First-principles data

| Crystal | Case | Functional | Remark | abs(E$_{vac}$(top face) − E$_{vac}$(bottom face)) [eV] | Δ(E$_{vac}$ − E$_{VBM}$) relative to the bare film (bulk VBM, mean of the two faces) [eV] |
|---|---|---|---|---|---|
| free-standing (001) slab of monoclinic (P21/c) HfO$_2$ with 6 cation layers | HF coverage of 2 per 26 Å² on each side | r2SCAN+rVV10 | not checked against measurements; sensitive to the arrangement of H | 0.58 | -0.14 |
| a free-standing (-101) film of 8 cation layers cut from monoclinic (P21/c) ZrO2 | with 3 HCl taken up on each face per 35 Å² cell | r2SCAN+rVV10 | not checked against measurements; sensitive to the arrangement of H | 0.01 | 1.82 |